The (100) surface of MgNi5 in Cmmm (10.7 Å film) was studied in WC, where its magnetization M equals 0.40 μB per atom.

Within r2SCAN, Fe9Ge in C2/m, monoclinic is found to have a magnetization M of 2.29 μB per atom.

Within r²SCAN+rVV10, a (11-20) slab of SrNi2F6 in P-31m, trigonal (10.4 Å thick film) is found to have a magnetization M of 0.44 μB per atom.

A (110) slab of Fe5Pt2PdNi2 in Pmmm, orthorhombic (4.3 Å thick film) was studied in HSE06 (remark: doubtful: the cells may be in different spin or electronic states, so their differences needn't come from the stated change), where its magnetization M equals 1.92 μB per atom.

Within HSE06, Rb2VSe5 in C2, monoclinic (remark: not the ground state) is found to have a magnetization M of 0.12 μB per atom.

MnIr3 in Pm-3m, cubic was studied in r²SCAN+SOC, where its magnetization M equals 0.62 μB per atom.

MnS2O6F2 in P-3 was studied in LDA+U+SOC, where its magnetization M equals 0.45 μB per atom.

NdNiSb2 in P4/nmm, tetragonal was studied in PBEsol+U, where its magnetization M equals 0.95 μB per atom.

VSn2Se6 in C2/m, monoclinic was studied in rev-vdW-DF2, where its magnetization M equals 0.08 μB per atom.

A (11-20) slab of RuNi3Cu2 in P3m1, trigonal (5.1 Å thick film) was studied in PBEsol, where its magnetization M equals 0.33 μB per atom.

A (001) slab of iron(II) niobate (FeNb2O6) in C2/m, monoclinic (11.9 Å thick film) was studied in r2SCAN, where its magnetization M equals 0.44 μB per atom.

CuCoCl3Br in P1 was studied in HSE06, where its magnetization M equals 0.67 μB per atom.

Within r2SCAN, Fe2NiAs in I-4, tetragonal is found to have a magnetization M of 1.22 μB per atom.

Within WC, a (110) slab of VNi2Al3 in P4/mmm, tetragonal (5.9 Å thick film) (remark: doubtful) is found to have a magnetization M of 0.18 μB per atom.

Ag4CuNi4 in C2/m, monoclinic was studied in r2SCAN, where its magnetization M equals 0.26 μB per atom.

The (311) surface of Fe3Ge in Pm-3m (4.3 Å film) was studied in PBEsol (remark: doubtful: the cells may differ in a second way, such as a distortion that only some of them made, so their differences needn't come from the stated change), where its magnetization M equals 1.76 μB per atom.